compound & symmetry & functional & remark & result \\
\hline
orthorhombic Ta4CoCuAl4 & Amm2 & PET-OMat-S (machine-learned potential) & without LO-TO splitting & maximum zone-center phonon frequency (no LO-TO splitting) 344 1/cm \\
NbCo3S4 & P-43m & DFT (LDA) & not the ground state & net magnetic moment μ 0.7 Bohr magnetons per atom \\
trigonal MnNiPdO6 & P312 & rVV10 & - & average volume per atom 11 Å³ per atom \\
orthorhombic B3As2Sb & Imm2 & DFT (PBEsol) & - & average volume per atom 15 Å³ per atom \\